Formula & Symmetry & Case & Functional & Result \\
\hline
Na4O5W & I4, #79 & - & GGA-PBEsol & G_Hill 27.64 GPa; Young's modulus (Voigt–Reuss–Hill average) 68.70 GPa; second-order elastic constant C11 79.72 GPa; second-order elastic constant C12 29.12 GPa; second-order elastic constant C13 37.39 GPa \\
VMoN2 & P-6m2 & - & PET-OMat-S (machine-learned potential) & G_Hill 195.5 GPa; Young's modulus (Voigt–Reuss–Hill average) 493.7 GPa; second-order elastic constant C11 591.7 GPa; second-order elastic constant C12 194.4 GPa; second-order elastic constant C13 204.4 GPa; second-order elastic constant C33 752.7 GPa \\
Cu4P2Sc & P42/mnm, #136 & - & PET-OMat-S (machine-learned potential) & G_Hill 57.58 GPa; Young's modulus (Voigt–Reuss–Hill average) 150.5 GPa; second-order elastic constant C11 201.3 GPa; second-order elastic constant C12 93.04 GPa; second-order elastic constant C13 89.76 GPa; second-order elastic constant C33 221.5 GPa \\
Hf2NiPtSi2 & R3m, #160 & at the lattice parameters of Ti2PtNiSi2 & GGA-PBEsol & G_Hill 95.82 GPa; Young's modulus (Voigt–Reuss–Hill average) 256.4 GPa; second-order elastic constant C11 386.4 GPa; second-order elastic constant C12 205.4 GPa; second-order elastic constant C13 194.8 GPa \\
Co6Fe2NiSc3 & R-3m, #166 & - & PET-OMat-S (machine-learned potential) & G_Hill 49.64 GPa; Young's modulus (Voigt–Reuss–Hill average) 131.8 GPa; second-order elastic constant C11 199.2 GPa; second-order elastic constant C12 102.0 GPa; second-order elastic constant C13 81.16 GPa; second-order elastic constant C33 223.6 GPa \\
Al2MnTa & P4/mmm, #123 & at the lattice parameters of VMnAl2 & PET-OMat-S (machine-learned potential) & G_Hill 73.92 GPa; Young's modulus (Voigt–Reuss–Hill average) 194.3 GPa; second-order elastic constant C11 391.4 GPa; second-order elastic constant C12 29.86 GPa; second-order elastic constant C13 161.6 GPa; second-order elastic constant C33 164.6 GPa \\
SrAl2S4 (strontium thioaluminate) & I422, #97 & - & PET-MAD-S 1.6 (machine-learned potential) & G_Hill 25.78 GPa; Young's modulus (Voigt–Reuss–Hill average) 63.81 GPa; second-order elastic constant C11 62.05 GPa; second-order elastic constant C12 24.76 GPa; second-order elastic constant C13 18.88 GPa; second-order elastic constant C33 129.6 GPa \\
AlAs3Ga4N2 & R3m, #160 & - & PET-MAD-S 1.6 (machine-learned potential) & G_Hill 49.36 GPa; Young's modulus (Voigt–Reuss–Hill average) 126.2 GPa; second-order elastic constant C11 152.7 GPa; second-order elastic constant C12 63.14 GPa; second-order elastic constant C13 53.75 GPa; second-order elastic constant C33 214.4 GPa \\
Nb7Ni & Im-3m, #229 & at the lattice parameters of V7Ni & PET-OMat-S (machine-learned potential) & G_Hill 127.3 GPa; Young's modulus (Voigt–Reuss–Hill average) 353.4 GPa; second-order elastic constant C11 693.5 GPa; second-order elastic constant C12 446.9 GPa; second-order elastic constant C44 130.0 GPa; Poisson's ratio (Voigt–Reuss–Hill average) 0.389 \\
Hf2N3W2 & Imm2, #44 & - & MACE-MPA-0 (machine-learned potential) & G_Hill 97.53 GPa; Young's modulus (Voigt–Reuss–Hill average) 260.2 GPa; Poisson's ratio (Voigt–Reuss–Hill average) 0.334; vL (polycrystal) 5.115 km s⁻¹; speed of sound (shear waves, polycrystal) 2.554 km s⁻¹; Debye temperature ΘD from the average sound velocity 371.0 K \\
FeN (iron mononitride) & I4/mmm, #139 & - & PET-OMat-S (machine-learned potential) & G_Hill 116.9 GPa; Young's modulus (Voigt–Reuss–Hill average) 297.1 GPa; Poisson's ratio (Voigt–Reuss–Hill average) 0.271; vL (polycrystal) 7.258 km s⁻¹; speed of sound (shear waves, polycrystal) 4.067 km s⁻¹; Debye temperature ΘD from the average sound velocity 668.1 K \\
CdZn2Te3 & P3m1 & - & GGA-PBEsol & G_Hill 19.38 GPa; Young's modulus (Voigt–Reuss–Hill average) 51.01 GPa; second-order elastic constant C11 75.13 GPa; second-order elastic constant C12 31.87 GPa; second-order elastic constant C13 29.23 GPa \\